Computed values

[SCAN] AlGaInN3 (P3m1), under 1.5 GPa pressure: calculated minimum direct band gap = 1.117 eV
[LAK] Si6Ge5C (Cm): calculated minimum direct band gap = 0.922 eV
[GW (G0W0 from PBE)] AlIn2N3 (Immm): calculated minimum direct band gap = 1.866 eV
[PBE] Cl2CuLi (P4/mmm): calculated minimum direct band gap = 1.754 eV